Relaxed structures from a DFT study of atomic Cl adsorbed on Si-terminated CoSi2(111) precovered with 2.7 Me-amd per nm²

They can include metastable forms and reference structures, such as a clean host or a free molecule. Learned potentials proposed many of the starting structures, and made any amorphous part.

A slab (C16ClCo48H36N8Si96), relaxed in rev-vdW-DF2 with the first 72 atoms held:
205
Lattice="13.1029 0 0 -6.5515 11.3475 0 0 0 27.5" pbc="T T F"
Si 4.368 0 6
Si 10.919 0 6
Si 1.092 1.891 6
Si 7.643 1.891 6
Si -2.184 3.783 6
Si 4.368 3.783 6
Si 1.092 5.674 6
Si 7.643 5.674 6
Si -2.184 7.565 6
Si 4.368 7.565 6
Si -5.46 9.456 6
Si 1.092 9.456 6
Co 2.184 0 6.772
Co 8.735 0 6.772
Co -1.092 1.891 6.772
Co 5.46 1.891 6.772
Co 2.184 3.783 6.772
Co 8.735 3.783 6.772
Co -1.092 5.674 6.772
Co 5.459 5.674 6.772
Co -4.368 7.565 6.772
Co 2.184 7.565 6.772
Co -1.092 9.456 6.772
Co 5.459 9.456 6.772
Si 0 0 7.544
Si 6.551 0 7.544
Si 3.276 1.891 7.544
Si 9.827 1.891 7.544
Si 0 3.783 7.544
Si 6.551 3.783 7.544
Si -3.276 5.674 7.544
Si 3.276 5.674 7.544
Si 0 7.565 7.544
Si 6.551 7.565 7.544
Si -3.276 9.456 7.544
Si 3.276 9.456 7.544
Si 2.184 0 9.088
Si 8.735 0 9.088
Si -1.092 1.891 9.088
Si 5.46 1.891 9.088
Si 2.184 3.783 9.088
Si 8.735 3.783 9.088
Si -1.092 5.674 9.088
Si 5.459 5.674 9.088
Si -4.368 7.565 9.088
Si 2.184 7.565 9.088
Si -1.092 9.456 9.088
Si 5.459 9.456 9.088
Co 0 0 9.861
Co 6.551 0 9.861
Co 3.276 1.891 9.861
Co 9.827 1.891 9.861
Co 0 3.783 9.861
Co 6.551 3.783 9.861
Co -3.276 5.674 9.861
Co 3.276 5.674 9.861
Co 0 7.565 9.861
Co 6.551 7.565 9.861
Co -3.276 9.456 9.861
Co 3.276 9.456 9.861
Si 4.368 0 10.633
Si 10.919 0 10.633
Si 1.092 1.891 10.633
Si 7.643 1.891 10.633
Si -2.184 3.783 10.633
Si 4.368 3.783 10.633
Si 1.092 5.674 10.633
Si 7.643 5.674 10.633
Si -2.184 7.565 10.633
Si 4.368 7.565 10.633
Si -5.46 9.456 10.633
Si 1.092 9.456 10.633
Si 0.017 0.017 12.173
Si 6.561 0.005 12.173
Si 3.303 1.898 12.183
Si 9.811 1.903 12.163
Si -0.022 3.78 12.17
Si 6.519 3.8 12.183
Si 3.276 5.671 12.17
Si 9.799 5.706 12.187
Si 6.546 7.543 12.171
Si 0.01 7.553 12.18
Si 3.262 9.435 12.178
Si -3.264 9.463 12.172
Co 10.915 0.005 12.902
Co 7.635 1.917 12.93
Co 10.879 3.805 12.932
Co 1.098 5.639 12.932
Co 7.645 9.44 12.902
Co 1.114 1.922 12.96
Co 4.347 3.819 13.01
Co 7.612 5.662 12.993
Co 4.376 7.534 12.969
Co -2.168 7.598 12.956
Co 1.067 9.451 12.977
Co -2.163 11.329 12.975
Si 8.737 0.011 13.639
Si 12 1.903 13.615
Si 5.457 9.458 13.619
Si -4.366 11.344 13.637
Si 5.459 1.897 13.67
Si -1.101 5.68 13.665
Si 2.182 7.556 13.664
Si 8.73 7.561 13.693
Si 2.186 3.783 13.791
Si 8.712 3.79 13.754
Si 5.456 5.678 13.836
Si -1.077 9.464 13.815
Si 10.933 0.01 15.216
Si 7.659 1.899 15.227
Si 10.854 3.782 15.206
Si 1.09 5.637 15.203
Si -2.156 7.623 15.247
Si 7.644 9.441 15.189
Si 1.155 1.905 15.273
Si 4.331 3.794 15.321
Si 7.618 5.678 15.301
Si 4.407 7.593 15.285
Si 1.082 9.504 15.314
Si -2.14 11.285 15.303
Co 8.772 0.037 15.902
Co -1.052 1.901 15.874
Co 5.442 1.873 15.939
Co 2.185 7.585 15.942
Co 5.465 9.492 15.882
Co -4.341 11.32 15.901
Co -1.094 5.672 15.969
Co -4.35 7.535 15.995
Co 8.704 3.781 16.148
Co 2.181 3.815 16.327
Co 5.469 5.687 16.346
Co -1.075 9.446 16.36
Si -0.112 3.774 16.532
Si 0.024 0.004 16.556
Si 9.872 1.879 16.634
Si 6.511 3.664 16.586
Si -3.205 5.702 16.649
Si 3.222 5.784 16.562
Si 0.063 7.477 16.559
Si -3.388 9.444 16.633
Si 6.616 0.067 16.717
Si 3.288 1.834 16.695
Si 6.576 7.671 16.698
Si 3.289 9.494 16.724
N 9.233 4.454 18.047
N 1.805 3.76 18.331
H 7.67 5.813 18.252
N 10.294 2.398 18.4
H 4.45 3.817 18.421
H 1.151 5.758 18.383
N 5.23 5.76 18.369
H -2.199 7.589 18.414
N -0.978 9.297 18.384
N 2.949 1.764 18.498
N 6.321 7.779 18.504
N 0.152 11.294 18.533
H 4.066 0.021 18.639
H 7.533 1.847 18.61
H 7.527 9.472 18.581
H 10.981 0.466 18.793
C 10.042 3.62 18.814
C 8.287 5.196 18.906
Cl 3.198 9.352 18.957
C 2.186 2.718 19.062
C 4.743 4.606 19.119
C 1.22 4.893 19.055
C 5.61 6.807 19.098
C -1.587 8.18 19.107
C -0.317 10.181 19.124
C 11.067 1.469 19.23
H -0.97 1.746 19.248
C 3.422 0.632 19.28
C 7.357 1.001 19.291
C 6.865 8.905 19.251
H 0.199 4.682 19.417
H 7.647 4.488 19.461
H -0.827 7.505 19.547
H 8.797 5.87 19.615
H 6.067 9.581 19.601
H -3.96 11.334 19.618
H 8.328 0.668 19.694
H 5.534 4.191 19.774
H 3.877 4.852 19.755
H 1.842 5.191 19.918
H -2.249 8.537 19.918
H -2.317 5.209 20.046
H 6.717 1.364 20.115
C 10.596 4.129 20.115
H 7.469 8.561 20.11
H 4.007 0.961 20.157
H 10.665 1.439 20.256
H -1.568 3.621 20.363
C 1.828 2.579 20.52
C 5.299 6.885 20.568
C -0.109 9.96 20.598
H 4.233 6.676 20.736
H 1.564 1.538 20.751
H 0.986 3.22 20.796
H 0.273 8.945 20.774
H 9.896 3.96 20.951
H 5.513 7.878 20.972
H 0.613 10.668 21.014
H 5.879 6.138 21.137
H 2.683 2.849 21.163
H -1.057 10.059 21.152

A slab (C16ClCo48H36N8Si96), relaxed in rev-vdW-DF2 with the first 72 atoms held:
205
Lattice="13.1029 0 0 -6.5515 11.3475 0 0 0 27.5" pbc="T T F"
Si 4.368 0 6
Si 10.919 0 6
Si 1.092 1.891 6
Si 7.643 1.891 6
Si -2.184 3.783 6
Si 4.368 3.783 6
Si 1.092 5.674 6
Si 7.643 5.674 6
Si -2.184 7.565 6
Si 4.368 7.565 6
Si -5.46 9.456 6
Si 1.092 9.456 6
Co 2.184 0 6.772
Co 8.735 0 6.772
Co -1.092 1.891 6.772
Co 5.46 1.891 6.772
Co 2.184 3.783 6.772
Co 8.735 3.783 6.772
Co -1.092 5.674 6.772
Co 5.459 5.674 6.772
Co -4.368 7.565 6.772
Co 2.184 7.565 6.772
Co -1.092 9.456 6.772
Co 5.459 9.456 6.772
Si 0 0 7.544
Si 6.551 0 7.544
Si 3.276 1.891 7.544
Si 9.827 1.891 7.544
Si 0 3.783 7.544
Si 6.551 3.783 7.544
Si -3.276 5.674 7.544
Si 3.276 5.674 7.544
Si 0 7.565 7.544
Si 6.551 7.565 7.544
Si -3.276 9.456 7.544
Si 3.276 9.456 7.544
Si 2.184 0 9.088
Si 8.735 0 9.088
Si -1.092 1.891 9.088
Si 5.46 1.891 9.088
Si 2.184 3.783 9.088
Si 8.735 3.783 9.088
Si -1.092 5.674 9.088
Si 5.459 5.674 9.088
Si -4.368 7.565 9.088
Si 2.184 7.565 9.088
Si -1.092 9.456 9.088
Si 5.459 9.456 9.088
Co 0 0 9.861
Co 6.551 0 9.861
Co 3.276 1.891 9.861
Co 9.827 1.891 9.861
Co 0 3.783 9.861
Co 6.551 3.783 9.861
Co -3.276 5.674 9.861
Co 3.276 5.674 9.861
Co 0 7.565 9.861
Co 6.551 7.565 9.861
Co -3.276 9.456 9.861
Co 3.276 9.456 9.861
Si 4.368 0 10.633
Si 10.919 0 10.633
Si 1.092 1.891 10.633
Si 7.643 1.891 10.633
Si -2.184 3.783 10.633
Si 4.368 3.783 10.633
Si 1.092 5.674 10.633
Si 7.643 5.674 10.633
Si -2.184 7.565 10.633
Si 4.368 7.565 10.633
Si -5.46 9.456 10.633
Si 1.092 9.456 10.633
Si 13.088 0.001 12.185
Si 3.278 1.916 12.182
Si 9.81 1.869 12.17
Si 0.025 3.753 12.162
Si 6.545 3.767 12.183
Si 3.293 5.668 12.174
Si 9.783 5.671 12.161
Si 0.011 7.591 12.161
Si 6.579 7.582 12.187
Si 3.281 9.427 12.183
Si -3.283 9.473 12.169
Si -0.026 11.346 12.177
Co 10.912 3.764 12.883
Co 1.108 5.675 12.904
Co 4.407 7.529 12.949
Co -2.202 7.568 12.902
Co 4.327 11.33 12.949
Co 4.329 0.008 12.973
Co 1.108 1.864 12.99
Co 7.647 1.864 12.974
Co 4.363 3.806 13.001
Co 7.604 5.672 12.999
Co -5.435 9.489 12.967
Co 1.105 9.482 12.99
Si -1.097 5.663 13.504
Si 12 1.887 13.648
Si 8.739 3.774 13.639
Si -1.103 9.459 13.635
Si 5.453 1.891 13.661
Si 2.169 3.785 13.718
Si 2.199 7.563 13.66
Si 8.735 7.561 13.704
Si 5.465 9.452 13.684
Si 2.186 0.012 13.831
Si 8.724 0.005 13.817
Si 5.457 5.656 13.837
Si 10.877 0.003 15.234
Si -2.145 3.818 15.167
Si 1.102 5.718 15.201
Si 4.402 7.516 15.244
Si -2.199 7.582 15.201
Si 4.311 0.033 15.309
Si 1.134 1.866 15.322
Si 7.653 1.866 15.303
Si 4.33 3.832 15.339
Si 7.586 5.653 15.331
Si -5.409 9.485 15.262
Si 1.093 9.519 15.33
Co -1.059 5.748 15.719
Co -1.068 1.899 15.921
Co 5.445 1.922 15.918
Co 8.767 3.793 15.9
Co 2.2 7.609 15.938
Co -1.113 9.481 15.89
Co 2.092 3.81 16.021
Co 8.742 7.51 16.017
Co 5.48 9.455 15.978
Co 8.765 0.037 16.332
Co 5.41 5.678 16.365
Co -4.363 11.324 16.376
Si 12.998 0.019 16.587
Si 9.913 2.022 16.574
Si 6.609 7.643 16.61
Si -3.207 9.331 16.634
Si 3.339 9.384 16.582
Si 6.496 0.025 16.698
Si 3.29 1.958 16.736
Si 6.598 3.748 16.7
Si -0.18 3.921 16.725
Si -3.122 5.62 16.679
Si 3.105 5.694 16.669
Si -0.006 7.577 16.663
N 2.323 11.179 18.346
H 10.961 0.102 18.374
N 5.542 5.855 18.382
H 4.326 7.572 18.4
H 7.598 9.436 18.386
N -4.531 11.3 18.397
N 6.81 3.936 18.513
N -0.822 3.999 18.503
N -2.707 5.47 18.506
N 0.03 11.082 18.5
N 3.134 1.959 18.559
H 7.914 2.179 18.557
H 4.109 3.784 18.608
H -2.037 11.02 18.573
H 0.353 2.294 18.691
H 8.672 6.628 18.726
Cl 0.054 7.521 18.884
C -1.7 4.816 19.118
C 6.235 4.994 19.119
C 4.826 6.904 19.111
C -5.144 10.178 19.108
C 1.237 10.976 19.084
C 3.591 11.247 19.075
C 2.491 0.936 19.155
C 7.56 2.94 19.262
C -0.056 3.075 19.348
C 3.708 3.054 19.321
C -3.574 6.314 19.34
C -1.195 10.9 19.261
H 3.827 10.302 19.598
H 8.453 3.373 19.747
H -3.05 7.233 19.66
H 5.505 7.522 19.727
H -1.259 9.884 19.686
H -6.01 10.495 19.718
H 10.131 0.718 19.821
H 4.046 6.476 19.769
H -4.415 9.674 19.77
H 0.784 3.573 19.861
H 2.954 3.581 19.931
H 6.936 2.44 20.025
H 4.529 2.711 19.975
H 5.264 0.305 20.065
H -0.699 2.58 20.094
H 9.162 5.774 20.226
C 1.349 10.655 20.549
C -1.581 4.975 20.617
C 6.33 5.162 20.613
C 2.334 0.902 20.653
H 2.009 9.786 20.689
H 1.271 0.834 20.929
H -1.783 6.012 20.907
H 6.698 6.166 20.869
H -0.575 4.727 20.964
H 0.379 10.416 20.993
H 2.827 0.01 21.072
H 8.344 0.15 21.105
H 2.76 1.787 21.134
H -2.3 4.327 21.149
H 6.993 4.423 21.071
H 5.333 5.064 21.074

A slab (C16ClCo48H36N8Si96), relaxed in rev-vdW-DF2 with the first 72 atoms held:
205
Lattice="13.1029 0 0 -6.5515 11.3475 0 0 0 27.5" pbc="T T F"
Si 4.368 0 6
Si 10.919 0 6
Si 1.092 1.891 6
Si 7.643 1.891 6
Si -2.184 3.783 6
Si 4.368 3.783 6
Si 1.092 5.674 6
Si 7.643 5.674 6
Si -2.184 7.565 6
Si 4.368 7.565 6
Si -5.46 9.456 6
Si 1.092 9.456 6
Co 2.184 0 6.772
Co 8.735 0 6.772
Co -1.092 1.891 6.772
Co 5.46 1.891 6.772
Co 2.184 3.783 6.772
Co 8.735 3.783 6.772
Co -1.092 5.674 6.772
Co 5.459 5.674 6.772
Co -4.368 7.565 6.772
Co 2.184 7.565 6.772
Co -1.092 9.456 6.772
Co 5.459 9.456 6.772
Si 0 0 7.544
Si 6.551 0 7.544
Si 3.276 1.891 7.544
Si 9.827 1.891 7.544
Si 0 3.783 7.544
Si 6.551 3.783 7.544
Si -3.276 5.674 7.544
Si 3.276 5.674 7.544
Si 0 7.565 7.544
Si 6.551 7.565 7.544
Si -3.276 9.456 7.544
Si 3.276 9.456 7.544
Si 2.184 0 9.088
Si 8.735 0 9.088
Si -1.092 1.891 9.088
Si 5.46 1.891 9.088
Si 2.184 3.783 9.088
Si 8.735 3.783 9.088
Si -1.092 5.674 9.088
Si 5.459 5.674 9.088
Si -4.368 7.565 9.088
Si 2.184 7.565 9.088
Si -1.092 9.456 9.088
Si 5.459 9.456 9.088
Co 0 0 9.861
Co 6.551 0 9.861
Co 3.276 1.891 9.861
Co 9.827 1.891 9.861
Co 0 3.783 9.861
Co 6.551 3.783 9.861
Co -3.276 5.674 9.861
Co 3.276 5.674 9.861
Co 0 7.565 9.861
Co 6.551 7.565 9.861
Co -3.276 9.456 9.861
Co 3.276 9.456 9.861
Si 4.368 0 10.633
Si 10.919 0 10.633
Si 1.092 1.891 10.633
Si 7.643 1.891 10.633
Si -2.184 3.783 10.633
Si 4.368 3.783 10.633
Si 1.092 5.674 10.633
Si 7.643 5.674 10.633
Si -2.184 7.565 10.633
Si 4.368 7.565 10.633
Si -5.46 9.456 10.633
Si 1.092 9.456 10.633
Si 6.533 0 12.175
Si 13.086 0.006 12.18
Si 3.282 1.906 12.178
Si 9.83 1.909 12.176
Si 0.013 3.771 12.171
Si 6.55 3.758 12.176
Si 3.259 5.664 12.177
Si 9.795 5.675 12.171
Si 0 7.585 12.17
Si 6.576 7.587 12.176
Si 3.287 9.433 12.176
Si -3.27 9.458 12.172
Co -2.17 3.819 12.937
Co 1.061 5.681 12.944
Co 4.405 7.527 12.936
Co -2.19 7.551 12.914
Co 4.327 11.344 12.941
Co 4.342 0.001 12.965
Co 1.106 1.871 12.973
Co 7.659 1.865 12.969
Co 4.368 3.8 12.975
Co 7.599 5.67 12.96
Co -5.437 9.494 12.951
Co 1.111 9.48 12.966
Si 12.004 1.899 13.638
Si 2.193 7.561 13.63
Si 5.46 1.89 13.657
Si 2.169 3.791 13.681
Si 8.736 3.781 13.654
Si -1.093 5.699 13.743
Si 8.733 7.559 13.675
Si -1.091 9.45 13.655
Si 5.463 9.457 13.668
Si 2.195 0.012 13.806
Si 8.728 0.003 13.802
Si 5.451 5.65 13.8
Si 10.876 0.002 15.225
Si -2.134 3.834 15.221
Si -2.2 7.543 15.189
Si 4.426 7.508 15.223
Si -5.42 9.488 15.236
Si 4.331 0.003 15.294
Si 7.654 1.837 15.3
Si 1.15 1.855 15.303
Si 4.37 3.804 15.308
Si 7.556 5.626 15.264
Si 1.024 5.724 15.253
Si 1.094 9.508 15.293
Co -1.062 1.887 15.9
Co 5.453 1.883 15.916
Co 8.758 3.755 15.925
Co 2.227 7.597 15.883
Co -1.108 9.428 15.92
Co 2.145 3.809 15.956
Co 8.718 7.507 15.973
Co 5.484 9.453 15.965
Co -1.103 5.779 16.157
Co 8.757 0.01 16.327
Co 5.434 5.663 16.338
Co -4.354 11.325 16.348
Si 3.345 9.377 16.541
Si 13.007 0.014 16.575
Si 9.92 1.988 16.581
Si 9.758 5.612 16.604
Si 3.143 5.686 16.586
Si 6.607 7.635 16.593
Si -3.226 9.345 16.559
Si 3.293 1.957 16.728
Si 6.588 3.719 16.7
Si -0.026 3.815 16.657
Si 0.118 7.651 16.75
Si -0.057 11.329 16.717
N -1.999 5.726 18.092
H -2.324 7.798 18.318
H 7.639 9.394 18.346
N 2.332 11.162 18.345
H 10.972 0.063 18.351
N -0.655 3.832 18.429
N 5.52 5.844 18.351
H 4.321 7.575 18.35
N -4.488 11.257 18.375
N 6.757 3.909 18.512
N 0.043 11.067 18.522
N 3.131 1.94 18.555
H 7.859 2.152 18.571
H 3.981 3.829 18.621
H -2.02 10.918 18.598
H 0.599 2.217 18.753
C -1.572 4.673 18.87
C -2.433 6.887 18.922
Cl 0.637 7.612 18.929
C 2.53 0.887 19.143
C 6.203 4.986 19.101
C 4.812 6.908 19.069
C -5.067 10.111 19.075
C 1.254 10.976 19.098
C 3.608 11.197 19.057
H -3.495 6.807 19.21
C -0.184 2.756 19.296
C 7.463 2.893 19.276
C 3.603 3.079 19.326
C -1.172 10.853 19.289
H -0.984 2.035 19.529
H 3.84 10.234 19.549
H 4.022 6.495 19.724
H 5.495 7.524 19.682
H -4.31 9.583 19.686
H -1.19 9.847 19.743
H -5.903 10.407 19.736
H 10.165 0.642 19.831
H 8.322 3.31 19.827
H -1.791 6.992 19.805
H 2.789 3.556 19.901
H 6.794 2.373 19.986
H 4.421 2.801 20.014
H 5.255 0.271 20.076
H 0.232 3.164 20.233
C -2.142 4.477 20.248
H 10.769 3.41 20.427
H 10.023 5.028 20.371
C 2.405 0.818 20.643
C 6.338 5.197 20.586
C 1.38 10.704 20.572
H 2.053 9.851 20.739
H 6.842 6.156 20.788
H 1.346 0.764 20.943
H -1.437 4.821 21.023
H 0.417 10.468 21.031
H -3.665 11.253 21.028
H 8.364 0.226 21.095
H 2.859 1.682 21.136
H 6.911 4.399 21.067
H 5.349 5.252 21.066

A slab (C16ClCo48H36N8Si96), relaxed in rev-vdW-DF2 with the first 72 atoms held:
205
Lattice="13.1029 0 0 -6.5515 11.3475 0 0 0 27.5" pbc="T T F"
Si 4.368 0 6
Si 10.919 0 6
Si 1.092 1.891 6
Si 7.643 1.891 6
Si -2.184 3.783 6
Si 4.368 3.783 6
Si 1.092 5.674 6
Si 7.643 5.674 6
Si -2.184 7.565 6
Si 4.368 7.565 6
Si -5.46 9.456 6
Si 1.092 9.456 6
Co 2.184 0 6.772
Co 8.735 0 6.772
Co -1.092 1.891 6.772
Co 5.46 1.891 6.772
Co 2.184 3.783 6.772
Co 8.735 3.783 6.772
Co -1.092 5.674 6.772
Co 5.459 5.674 6.772
Co -4.368 7.565 6.772
Co 2.184 7.565 6.772
Co -1.092 9.456 6.772
Co 5.459 9.456 6.772
Si 0 0 7.544
Si 6.551 0 7.544
Si 3.276 1.891 7.544
Si 9.827 1.891 7.544
Si 0 3.783 7.544
Si 6.551 3.783 7.544
Si -3.276 5.674 7.544
Si 3.276 5.674 7.544
Si 0 7.565 7.544
Si 6.551 7.565 7.544
Si -3.276 9.456 7.544
Si 3.276 9.456 7.544
Si 2.184 0 9.088
Si 8.735 0 9.088
Si -1.092 1.891 9.088
Si 5.46 1.891 9.088
Si 2.184 3.783 9.088
Si 8.735 3.783 9.088
Si -1.092 5.674 9.088
Si 5.459 5.674 9.088
Si -4.368 7.565 9.088
Si 2.184 7.565 9.088
Si -1.092 9.456 9.088
Si 5.459 9.456 9.088
Co 0 0 9.861
Co 6.551 0 9.861
Co 3.276 1.891 9.861
Co 9.827 1.891 9.861
Co 0 3.783 9.861
Co 6.551 3.783 9.861
Co -3.276 5.674 9.861
Co 3.276 5.674 9.861
Co 0 7.565 9.861
Co 6.551 7.565 9.861
Co -3.276 9.456 9.861
Co 3.276 9.456 9.861
Si 4.368 0 10.633
Si 10.919 0 10.633
Si 1.092 1.891 10.633
Si 7.643 1.891 10.633
Si -2.184 3.783 10.633
Si 4.368 3.783 10.633
Si 1.092 5.674 10.633
Si 7.643 5.674 10.633
Si -2.184 7.565 10.633
Si 4.368 7.565 10.633
Si -5.46 9.456 10.633
Si 1.092 9.456 10.633
Si 3.289 1.903 12.176
Si 9.834 1.924 12.176
Si 0.014 3.771 12.18
Si 6.569 3.755 12.171
Si -3.277 5.68 12.173
Si 3.259 5.68 12.171
Si 0.01 7.578 12.177
Si 6.568 7.575 12.17
Si -3.266 9.441 12.175
Si 3.276 9.437 12.177
Si -0.02 11.335 12.176
Si 6.526 11.346 12.175
Co 10.868 0.014 12.936
Co 1.109 1.855 12.941
Co 4.392 3.813 12.937
Co 7.635 5.662 12.914
Co 4.389 7.542 12.945
Co 4.337 0.001 12.969
Co 7.663 1.852 12.96
Co -2.163 3.821 12.951
Co 1.067 5.676 12.973
Co -2.17 7.544 12.965
Co -5.448 9.485 12.966
Co 1.107 9.465 12.975
Si 2.194 3.78 13.638
Si 5.452 9.462 13.63
Si -1.094 1.895 13.668
Si 5.459 1.891 13.654
Si 8.732 3.778 13.675
Si 5.482 5.685 13.743
Si 2.199 7.557 13.681
Si 8.729 7.563 13.655
Si -1.093 9.456 13.657
Si -1.087 5.69 13.806
Si -4.361 11.343 13.803
Si 2.167 11.328 13.8
Si 10.841 0.023 15.223
Si 1.115 1.855 15.225
Si -2.177 3.833 15.236
Si 4.387 3.852 15.221
Si 7.632 5.649 15.19
Si 7.645 1.792 15.264
Si 1.032 5.707 15.303
Si -2.163 7.535 15.294
Si 4.445 7.532 15.253
Si -5.416 9.484 15.293
Si 1.109 9.469 15.308
Si -2.236 11.33 15.3
Co 5.424 1.897 15.925
Co 2.165 3.806 15.9
Co 8.719 7.537 15.92
Co -1.096 9.447 15.916
Co 5.465 9.51 15.883
Co 11.996 1.911 15.965
Co 8.694 3.739 15.973
Co 2.225 7.545 15.955
Co 5.556 5.717 16.157
Co 2.182 0.023 16.328
Co -1.118 5.674 16.348
Co 2.188 11.321 16.337
Si 13 0.021 16.542
Si 3.312 2.021 16.581
Si 9.86 1.975 16.593
Si 0.06 3.707 16.575
Si 6.532 3.692 16.604
Si 9.706 5.661 16.558
Si 3.352 9.348 16.585
Si 6.479 0.001 16.7
Si 3.317 5.668 16.656
Si 0.048 7.613 16.728
Si 6.567 7.71 16.749
Si -3.263 9.397 16.718
N 5.957 4.916 18.093
N 1.952 0.036 18.345
H 1.096 1.958 18.348
H 10.87 3.746 18.346
H 7.915 5.668 18.32
H 4.401 11.314 18.348
N 8.854 0.137 18.351
N 3.645 5.133 18.429
N -1.112 5.526 18.375
N 6.56 0.242 18.513
N -3.538 9.354 18.524
H 4.488 0.323 18.572
H -2.652 7.484 18.597
N 0.112 7.465 18.555
H 1.327 9.144 18.621
H 1.62 5.418 18.753
C 4.831 4.759 18.87
C 7.18 5.118 18.923
Cl 6.275 8.14 18.929
C 10.13 0.055 19.068
C 7.77 0.299 19.101
C 1.345 1.16 19.058
C -1.814 4.45 19.074
C -0.5 6.419 19.143
C -4.217 10.36 19.1
H 7.64 4.157 19.21
C 5.328 0.345 19.277
C 2.476 5.005 19.295
C -3.119 8.194 19.29
C 0.863 8.443 19.326
H 2.249 3.952 19.526
H 0.411 0.872 19.575
H 10.322 0.952 19.684
H -1.14 3.877 19.738
H -2.653 4.841 19.683
H 3.616 10.509 19.72
H 5.262 1.296 19.832
H 2.04 1.579 19.811
H 6.949 5.725 19.806
H -3.981 7.685 19.755
H 1.681 7.977 19.904
H 0.213 9.014 20.013
H -1.342 10.852 19.984
H -2.382 8.464 20.068
C 4.945 4.167 20.248
H 2.624 5.566 20.233
H 4.116 3.468 20.427
H 5.891 3.629 20.371
C 7.885 0.519 20.586
C -0.499 6.276 20.643
C -4.51 10.338 20.575
H -5.594 10.433 20.741
H 8.462 1.436 20.79
H -0.009 5.337 20.944
H 4.892 4.949 21.024
H -1.529 6.229 21.027
H -4.177 9.411 21.048
H 6.908 0.612 21.069
H 0.015 7.106 21.137
H 1.879 11.038 21.064
H -4.022 11.184 21.084
